Simulation summary

[HSE06 on r2SCAN geometries] amorphous InGaZnO4 of low density (5.24 g/cm³), O atom (bonded to 2 In, 1 Ga and 1 Zn; 3.79 Å from the defect) at interstitial H (charge -1; as a hydroxyl; nearest metals Ga at 2.4 Å, Zn at 2.5 Å, Zn at 2.5 Å, In at 2.6 Å and In at 3.1 Å) (remark: such values missed their lab check; a learned potential made the glass; metals trap two of the electrons, and in HSE06 such forms are almost never as stable as charge +1; includes a lasting rearrangement of the glass): quadrupole coupling C_Q of ¹⁷O = 3.16 MHz